First-principles data

According to r2SCAN meta-GGA, IrInO4 (space group P21/c, #14) has an Ir-projected spin moment magnitude from a calculation with spin-orbit coupling of 0.49 Bohr magnetons. According to r2SCAN+rVV10, Fe2Ba4S4I5 (space group I4/m, #87) has a Fe-projected spin moment magnitude from a calculation with spin-orbit coupling of 3.20 Bohr magnetons. According to r2SCAN+U, FeSb2O6 (space group P42/mnm, #136) has a Fe-projected spin moment magnitude from a calculation with spin-orbit coupling of 3.47 Bohr magnetons. At the r2SCAN meta-GGA level, Gd6BiO12 (space group R-3) shows a Gd-projected spin moment magnitude from a calculation with spin-orbit coupling of 6.78 Bohr magnetons and a net spin magnetisation including spin-orbit coupling of 40.82 μB per formula unit.